We ran DFT (r2SCAN) on NiAs-type CrTe [P63/mmc] and found that its formation energy from the elements is -0.38 eV/atom.